{"compound": "Sn3Si3C4Ge2", "space_group": "Pmm2", "method": "LDA", "average DOS within approximately ±0.4 eV of the Fermi level [states/eV per atom]": 0.142}
{"compound": "HfPd8", "space_group": "I4/mmm", "system": "+1% uniaxial deformation along [001]", "method": "HSE06", "average DOS within approximately ±0.2 eV of the Fermi level [states/eV per atom]": 0.625, "energy relative to the unstrained structure [meV per atom]": 0.356, "axial stress under uniaxial loading (tensile positive) [GPa]": 0.650}
{"compound": "CoPdSi2", "space_group": "P21", "method": "LAK", "remark": "doubtful: it includes the strain energy of another functional's geometry", "formation energy [eV atom⁻¹]": -0.10}
{"compound": "Ga2SiSe", "space_group": "I-42d", "system": "shear strain of +4.5% between the [100] and [001] directions", "method": "HLE16", "strong-absorption onset (α = 10 μm⁻¹) [eV]": 2.136, "589 nm reflectivity [%]": 35.90, "index of refraction at 589 nm": 3.941, "optical constant k at λ = 589 nm": 0.421, "index of refraction at 193 nm": 1.356, "optical constant k at λ = 193 nm": 2.469}
{"compound": "nickel germanide", "space_group": "P213", "method": "r²SCAN", "unit-cell parameter a [angstrom]": 4.671, "volumetric mass density [g/cm^3]": 8.561, "average nearest-neighbour interatomic distance [angstrom]": 2.428, "minimum first-shell distance around Ni [angstrom]": 2.428, "first-shell Ni bond distance (max.) [angstrom]": 2.869}
{"compound": "Hf2TiSe4Te2", "space_group": "C2/m", "method": "r²SCAN+D3(BJ)", "formation energy [eV atom⁻¹]": -1.27}
{"compound": "V6TeSe", "space_group": "P3", "system": "pressure: 12 GPa", "method": "LDA", "average DOS within approximately ±0.4 eV of the Fermi level [states/eV per atom]": 0.600}
{"compound": "Ti2PtS6", "space_group": "P-3m1", "system": "keeping the Hf2PtS6 lattice", "method": "r²SCAN+D3(BJ)", "average nearest-neighbour interatomic distance [angstrom]": 2.444, "average distance from the Ti site to its 6 nearest neighbors [angstrom]": 2.466}
{"compound": "MgCu2-type PuAl2", "method": "MACE-MPA-0 (machine-learned potential)", "remark": "not the ground state", "volume [Å³/atom]": 20.0}
{"compound": "TaIr8", "space_group": "I4/mmm", "method": "SG4", "formation energy [eV atom⁻¹]": -0.25}
{"compound": "C9H7N5", "space_group": "P-1", "system": "pressure: 1.5 GPa", "method": "HSE06+D3", "unit-cell parameter a [angstrom]": 5.554, "length of lattice vector b [angstrom]": 6.933, "c-axis length [angstrom]": 10.97, "volumetric mass density [g/cm^3]": 1.566, "average nearest-neighbour interatomic distance [angstrom]": 1.161, "minimum first-shell distance around H [angstrom]": 1.077}
{"compound": "Hf3TiCu2", "space_group": "Amm2", "method": "BLYP", "average DOS within approximately ±0.2 eV of the Fermi level [states/eV per atom]": 0.569}
{"compound": "Cs2ZrBr5Cl", "space_group": "I4mm", "method": "HSE06", "formation energy [eV atom⁻¹]": -1.94}
{"compound": "Ge6H18F2N2Pd", "space_group": "C2/m", "method": "HSE06", "theoretical band gap [eV]": 4.07}
{"compound": "Li2InAsI6", "space_group": "R-3", "method": "MACE-MPA-0 (machine-learned potential)", "elastic stiffness c44 [GPa]": 5.64, "Hill-averaged Poisson ratio": 0.255, "longitudinal sound velocity vl (polycrystalline) [km/s]": 2.203, "transverse elastic wave velocity in the polycrystal [km/s]": 1.264, "elastic-constant Debye temperature TD [K]": 123.8}
{"compound": "TiCr2S6", "space_group": "C2/m", "system": "+0.75% uniaxial deformation along [010]", "method": "HSE06", "average DOS within approximately ±0.2 eV of the Fermi level [states/eV per atom]": 0.311, "DOS spin polarization near EF [%]": 37.64, "largest on-site spin moment [Bohr magnetons]": 2.816}
{"compound": "ZnInGaSe2Te2", "space_group": "C2", "method": "PBEsol", "transverse elastic wave velocity in the polycrystal [km/s]": 1.863, "elastic-constant Debye temperature TD [K]": 202.2}
{"compound": "Rb2Ag2HfO4", "space_group": "C222", "method": "HSE06", "theoretical smallest direct gap [eV]": 2.776, "hole effective mass mh* harmonically averaged over directions [m_e]": 1.417}
{"compound": "TiRh", "space_group": "P4/mmm", "system": "-1% biaxial strain in the (001) plane", "method": "r²SCAN", "strain perpendicular to the (001) plane [%]": 1.231}
{"compound": "LuNb2Al4", "space_group": "I4/mmm", "method": "OFR2", "average DOS within approximately ±0.2 eV of the Fermi level [states/eV per atom]": 0.466}
{"compound": "LaCuOSe", "space_group": "P4/nmm", "method": "HSE06", "theoretical band gap [eV]": 2.76, "measured": "band gap = 2.8 eV (ZrCuSiAs type)"}
{"compound": "Eu2Pd2Ag", "space_group": "C2/c", "method": "PBEsol+U", "theoretical band gap [eV]": 0.00}
{"compound": "PdCoSn6", "space_group": "R-3", "method": "optPBE-vdW", "average DOS within approximately ±0.2 eV of the Fermi level [states/eV per atom]": 0.639}
{"compound": "C4Te6", "space_group": "P21/c", "method": "rVV10", "volume [Å³/atom]": 27.7}
{"compound": "LiHfRhPb", "space_group": "F-43m", "method": "LDA (VWN)", "hole effective mass mh* harmonically averaged over directions [m_e]": 0.560}
{"compound": "MnPtGe", "space_group": "P63/mmc", "method": "LDA", "theoretical band gap [eV]": 0.00}
{"compound": "LiPt4PdSb", "space_group": "P4/mmm", "method": "PET-MAD-S 1.6 (machine-learned potential)", "GH [GPa]": 63.82, "E_Hill [GPa]": 168.3, "elastic stiffness c11 [GPa]": 228.7, "elastic stiffness c12 [GPa]": 128.4, "elastic stiffness c13 [GPa]": 118.3, "elastic stiffness c33 [GPa]": 208.2}
{"compound": "MnAl", "space_group": "Pm-3m", "system": "spins parallel", "method": "HSE06", "largest on-site spin moment [Bohr magnetons]": 3.427, "measured": "MnAl (τ, P4/mmm): ordered moment = 1.94 μB (for Mn)"}
{"compound": "K8NaLi3P4", "space_group": "Imm2", "method": "r²SCAN", "theoretical band gap [eV]": 0.96}
{"compound": "CaCu4As2", "space_group": "P42/mnm", "system": "keeping the CaCu4P2 lattice", "method": "rev-vdW-DF2", "average DOS within approximately ±0.4 eV of the Fermi level [states/eV per atom]": 0.221}
{"compound": "Sc5GeSeS4", "space_group": "C2/m", "method": "r²SCAN", "volume [Å³/atom]": 20.3}
{"compound": "MnAl2TiO6", "space_group": "R3", "system": "-1% biaxial strain in the (0001) plane", "method": "LC-ωPBE", "remark": "not the ground state", "theoretical band gap [eV]": 8.81}